First-principles data

compound	space group	functional	remark	result
C₅H₈AgBrN₂	C2/m, No. 12	r2SCAN+SOC	-	r2SCAN band gap with spin-orbit coupling 2.79 eV
CdZnMnTe₃	Imm2, No. 44	r2SCAN+rVV10	-	magnetization M 0.00 μB/atom
Sc₅Cu₄Ag	P4/mmm, No. 123	r2SCAN meta-GGA	-	real part of the dielectric function at 633 nm -3.1; Im(ε) at 633 nm 6.9
Y₂NiPt	Amm2, No. 38	r2SCAN meta-GGA	-	formation energy from the elements -0.86 eV per atom
Sc₂Pd₅Au₅	C2/m, No. 12	r2SCAN meta-GGA	-	L* 79; a* value 1; CIELAB b* -1; C*_ab 1
HfNi₆Sb	P4/mmm, No. 123	r2SCAN meta-GGA	-	DOS at the Fermi level (SOC included) 0.41 per eV per atom
Pd₅TlP	P4/mmm, No. 123	r2SCAN meta-GGA	-	elastic tensor component C11 222 GPa; elastic tensor component C12 166 GPa; elastic tensor component C13 109 GPa; elastic tensor component C33 237 GPa; elastic tensor component C44 47.3 GPa; elastic tensor component C66 99.0 GPa
LaCoIr2Ga4	R-3m	r2SCAN meta-GGA	-	formation energy from the elements -0.56 eV per atom
Ti₂Mn₂Ir₂ZnAl	P4̄m2, No. 115	r2SCAN meta-GGA	metallic, and in good metals electrons carry most of the heat	B/G 2.81; speed of longitudinal sound waves 4.97 km/s; S-wave velocity V_S 2.44 km/s; mean sound velocity v_m 2.74 km/s; characteristic Debye temperature Θ 336 K; minimum phonon thermal conductivity 0.93 W/(m K)
Cs4Bi2MnCl12	R-3m	r2SCAN+U+rVV10	-	elastic tensor component C11 33.2 GPa; elastic tensor component C12 12.8 GPa; elastic tensor component C13 13.6 GPa; elastic tensor component C33 36.4 GPa; elastic tensor component C44 10.3 GPa; elastic tensor component C14 -0.3 GPa
CsCl-type CoSi	Pm3̄m, No. 221	r2SCAN meta-GGA	-	ħω_p 4.88 eV; square root of the mean-square Fermi velocity 5.55 ×10⁵ m/s; interconnect figure of merit ρλ 17.8 ×10⁻¹⁶ Ω m²; transport spin polarization 65 %
Zr₃Mn₈In	P3m1, No. 156	r2SCAN meta-GGA	-	elastic tensor component C11 170 GPa; elastic tensor component C12 30.3 GPa; elastic tensor component C13 27.4 GPa; elastic tensor component C33 184 GPa; elastic tensor component C44 58.1 GPa; elastic tensor component C14 3.6 GPa
BaAg₂SiTe₂S₂	Fmm2, No. 42	r2SCAN+rVV10 shifted to the HSE06 gap	-	refractive index for 589 nm light polarised parallel to the a-axis 2.87; index of refraction along b at a wavelength of 589 nm 3.00; n (E ∥ c, λ = 589 nm) 2.75
CdReO₄Cl	C2/m, No. 12	r2SCAN shifted to the HSE06 gap	-	photon energy at which the direct absorption coefficient reaches 1 μm⁻¹ 4.51 eV; calculated energy difference ΔE (absorption onset minus band gap) 0.16 eV; photon energy at which the direct absorption coefficient reaches 10 μm⁻¹ 5.56 eV; direct absorption coefficient at 589 nm 0.00 per μm; theoretical maximum power conversion efficiency of a 0.5 μm thick solar cell from direct absorption 0.0 %
Al₂Se₂S	Imm2, No. 44	r2SCAN+rVV10	-	bulk modulus K 36 GPa
Sc₄HfSb₅	Immm, No. 71	r2SCAN+rVV10	-	Bader volume averaged over Sc sites 12.1 Å3; Bader volume averaged over Hf sites 16.2 Å3; Bader volume averaged over Sb sites 36.7 Å3
Rb₃KNa₂Br₆	C2/m, No. 12	r2SCAN+rVV10	-	absolute value of the nuclear quadrupole coupling constant of sodium 0.531 MHz; highest zero-field quadrupole resonance frequency of the Na nuclei 0.268 MHz
Co₂RhIr	P4mm, No. 99	r2SCAN meta-GGA	-	magnetization M 0.00 μB/atom
RbGaH₂	Pnma, No. 62	r2SCAN shifted to the HSE06 gap	-	refractive index in the long-wavelength limit 2.17; optical dielectric constant 4.73; RI at 589 nm 2.83; optical anisotropy Δn in the long-wavelength limit 0.670; optical anisotropy Δn (589 nm) 1.967; photon energy at which the direct absorption coefficient reaches 1 μm⁻¹ 2.20 eV
CrF₃	R3̄c, No. 167	r2SCAN+U	-	Bader volume averaged over Cr sites 7.5 Å3; Bader volume averaged over F sites 13.0 Å3
Sc₃MnRh₄	R3̄m, No. 166	r2SCAN meta-GGA	-	real part of the dielectric function at 633 nm -5.4; Im(ε) at 633 nm 15
BaSrZnAs₂	Cmc2₁, No. 36	r2SCAN+rVV10	-	EFG tensor eigenvalue V_zz for Ba 9.36 ×10²¹ V/m²; (V_xx − V_yy)/V_zz at the Ba site 0.68; absolute value of the nuclear quadrupole coupling constant of barium 53.4 MHz; highest zero-field quadrupole resonance frequency of the Ba nuclei 28.7 MHz; EFG tensor eigenvalue V_zz for Sr 3.61 ×10²¹ V/m²; (V_xx − V_yy)/V_zz at the Sr site 0.10
LaZn₂	P6̄2m, No. 189	r2SCAN meta-GGA	-	Bader volume averaged over La sites 24.1 Å3; Bader volume averaged over Zn sites 21.0 Å3
SmCu₂O₄	C2/c, No. 15	r2SCAN meta-GGA	4f levels left out	calculated minimum direct band gap 0.47 eV